Ir(cod) adsorbed on Ir(211), cod: 1,5-cyclooctadiene by rev-vdW-DF2 => nearest-neighbor distance from adsorbate Ir to surface Ir 2.63 Å, length of the longest Ir-C bond within the adsorbed species 2.21 Å, longest C-C bond length in the adsorbate 1.54 Å
Ir(cyclo[CCHCHCHCH]) adsorbed on Al/Ir-terminated IrAl(110) by rev-vdW-DF2 => nearest-neighbor distance from adsorbate Ir to surface Ir 2.45 Å, minimum adsorbate–surface Ir–Al distance 2.56 Å, minimum adsorbate–surface C–Ir distance 2.06 Å, length of the longest Ir-C bond within the adsorbed species 2.26 Å, longest C-C bond length in the adsorbate 1.47 Å
adsorbed Ir(CH2CHCH2)2(CH2CCH2) on the Si-terminated (011) facet of IrSi (axes chosen so that b < a < c) by rev-vdW-DF2 => nearest-neighbor distance from adsorbate Ir to surface Ir 2.73 Å, minimum adsorbate–surface Ir–Si distance 2.85 Å, minimum adsorbate–surface C–Si distance 1.92 Å, minimum adsorbate–surface C–Ir distance 2.10 Å, length of the longest Ir-C bond within the adsorbed species 2.16 Å, longest C-C bond length in the adsorbate 1.55 Å